Simulation summary

Within rev-vdW-DF2//r2SCAN+rVV10, the reaction Hf(NEtMe)4 → Hf(NEtMe)3* + NEtMe* (with further changes of bonds; Hf(NEtMe)4 = tetrakis(ethylmethylamido)hafnium) on wurtzite CoO(0001) with 5.7 bridging OH per nm² (a model of native cobalt oxide) (1.40 nm² periodic slab model) (remark: not checked against measurements; other bonds change too; this method nearly closes the oxide's gap) is found to have a reaction energy with the products still adsorbed and the surface annealed, referenced to the separated reactants of -2.37 eV.
Within r2SCAN meta-GGA, Si_Hf-V_Hf pair in HfSi (space group Pnma) (remark: this method missed its lab check on diffusion in compounds) is found to have an E$_f$,eff (300 °C, stoichiometric composition) of 5.48 eV.
Within r2SCAN meta-GGA, InP (space group F-43m) doped with Si to 1.2×10²¹ cm⁻³ (6.25% substitution of In) (periodically repeated neutral impurity, at the pure host's r2SCAN+rVV10 lattice constants, SOC not included) (remark: the same calculation in HSE06 missed its lab check) is found to have a calculated doping-induced change in the separation of the host-like conduction and valence band edges of -0.087 eV.
an unsupported (001) nanosheet comprising 8 cationic layers of orthorhombic Pca21-Hf$_{0.5}$Zr$_{0.5}$O$_2$ (polar c axis, alternating Hf and Zr planes, 2 O per 26 Å² cell on each surface replaced by 2 F apiece, surfaces labeled by the as-cut polarization) was studied in r2SCAN+rVV10 (remark: not checked against measurements; the film left that phase as it relaxed, and what it became depends on the search), where its (d_1,2 − d$_{bulk}$)/d$_{bulk}$ for cation planes numbered from the +P face equals 11.5 %, its (d_2,3 − d$_{bulk}$)/d$_{bulk}$ for cation planes numbered from the +P face equals -8.2 %, its (d_3,4 − d$_{bulk}$)/d$_{bulk}$ for cation planes numbered from the +P face equals 11.8 %, its (d_4,5 − d$_{bulk}$)/d$_{bulk}$ for cation planes numbered from the +P face equals -8.5 %, its (d_5,6 − d$_{bulk}$)/d$_{bulk}$ for cation planes numbered from the +P face equals 11.9 % and its (d_6,7 − d$_{bulk}$)/d$_{bulk}$ for cation planes numbered from the +P face equals -8.2 %.
Within HSE06 on r2SCAN geometries, InP (F-43m) with C replacing 3.12% of the P atoms (6.1×10²⁰ cm⁻³) (periodically repeated neutral impurity, at the pure host's r2SCAN+rVV10 lattice constants, SOC not included) (remark: not checked against measurements) is found to have a depth of the Fermi level below the VBM of 0.179 eV and a depth of E$_F$ below the CB edge of 1.452 eV.
W on Si's site in 4H-SiC (space group P63mc) (4H polytype, charge +1, spin 1/2, on the quasi-cubic site of Si, about Cs symmetry, nucleus: Si with 4 C at 1.87 to 1.90 Å, 3.14 Å from the atom with the most spin, mean of 2 alike) was studied in HSE06 hybrid DFT, where its spin-up minus spin-down electron count in the atom's Voronoi cell equals 0.008 electrons, its spin-up minus spin-down s occupation in the atom's PAW sphere equals 0.002 electrons and its site-projected net spin of p character (PAW sphere) equals 0.003 electrons.
An In atom (neighbours O at 2.07, 2.11, 2.13, 2.19 and 2.27 Å; nearest metal In at 3.13 Å; 3.12 Å from the defect) at interstitial H (charge +1; as a hydroxyl; nearest metals In at 2.7 Å, In at 2.8 Å, In at 2.9 Å, In at 3.0 Å and In at 3.1 Å) in amorphous In-Ga-Zn-O (In:Ga:Zn = 4:1:1) was studied in r2SCAN ΔSCF (remark: not checked against measurements; a learned potential made the glass; includes a lasting rearrangement of the glass; without the cell's charged background, about 0.2 eV higher per unit of positive charge), where its indium 3d core-level binding energy minus its mean value in the film without defects equals -0.39 eV.
An O atom (bonded to 3 In and 1 Zn; 2.59 Å from the defect) at an O vacancy holding one H (charge +1; as H on metal; the missing O was bonded to 4 In and 1 Zn; nearest metals Zn at 1.9 Å, In at 2.4 Å, In at 2.6 Å, In at 2.8 Å and In at 2.8 Å) in amorphous In-Zn oxide (In:Zn = 5:1) was studied in HSE06 on r2SCAN geometries (remark: such values missed their lab check; a learned potential made the glass), where its ¹⁷O QCC (C_Q) equals 3.83 MHz.
Within LAK, BaPt (space group P63/mmc) (r2SCAN structure) is found to have a mean Fermi velocity v$_F$ of 5.76 ×10⁵ m/s.
Within r2SCAN-D4//ωB97X-D3(BJ), the gas-phase dissociative ionization e⁻ + Rh(MeCp)(C4H6) → Rh(MeCp) + 1,3-C4H6⁺ + 2 e⁻ (ligand: butadiene) (remark: not checked against measurements) is found to have an E$_{th}$ (thermochemical, 0 K) of 12.19 eV.
Within PBEsol on r2SCAN geometries, the coherent twin boundary with (10-12) as the twin plane in Zn (space group P6$_3$/mmc) (remark: not checked against measurements) is found to have a planar fault energy of 163 mJ/m².
perovskite SrTiO3 with 1 Mg for Ti and 2 Nb for Ti in 4 formula units (lowest arrangement found, stress-free, space group P1, pseudocubic axes a ≤ b ≤ c) was studied in PBEsol on r2SCAN+rVV10 geometries (remark: this method missed its lab check), where its ε$_∞$,aa equals 5.12, its ion-clamped dielectric constant along b equals 5.10 and its optical dielectric constant along the c axis equals 5.10.
magnesium-doped Hf$_{0.5}$Zr$_{0.5}$O$_2$ in the polar Pca2_1 phase, Mg on 9.38% of cation sites with compensating V_O on 4.69% of O sites (fully relaxed, one Zr$_{15}$Hf$_{14}$Mg$_3$O$_{61}$ special quasirandom structure (SQS), single-domain, x_1 along the long axis and x_3 along P, with P referenced to fluorite) was studied in r2SCAN meta-GGA (remark: not checked against measurements), where its C11 equals 313 GPa, its C22 equals 369 GPa, its C33 equals 368 GPa, its C23 equals 120 GPa, its C13 equals 96 GPa and its C12 equals 124 GPa.
A substrate-free layer, 0.64 nm thick, parallel to the (001) plane of RhSi (space group Pnma) (8-atomic-layer slab, both surfaces Si-terminated, unrelaxed spacing of 0.93 Å to the subsurface Rh layer, T = 300 K, transport along [010]) was studied in RPBE on rescaled r2SCAN geometries (remark: not checked against measurements), where its ballistic conductance per unit width at E − E$_F$ = -0.2 eV equals 6.17 G₀/nm, its ballistic conductance per unit width at E − E$_F$ = -0.1 eV equals 5.31 G₀/nm, its ballistic conductance per unit width at E − E$_F$ = +0.1 eV equals 4.32 G₀/nm and its ballistic conductance per unit width at E − E$_F$ = +0.2 eV equals 5.86 G₀/nm.
Within HSE06-D3(BJ)//r2SCAN+rVV10, the etch step (*Si)2(*SiH)SiF + H2O(g) → (*Si)(*SiH)SiF(OH) + *SiH (H2O breaking the Si-Si back bond) on Si(100)(2×1)-H, one H atop each dimer atom (in-plane supercell area: 1.18 nm2) (remark: r2SCAN+rVV10 missed its lab check on barriers) is found to have an activation energy E$_a$, referenced to the adsorbed state of 1.46 eV, a transition-state energy relative to the separated reactants of 1.16 eV, an activation energy of the reverse reaction of 1.42 eV and a maximum energy climb along the reaction path, from any state to a later one of 1.46 eV.
CH3 adsorbed on Ru/Si-terminated CsCl-type RuSi(110) was studied in rev-vdW-DF2, where its minimum adsorbate–surface C–Ru distance equals 2.20 angstrom and its internal C-H bond length of the adsorbate equals 1.10 angstrom.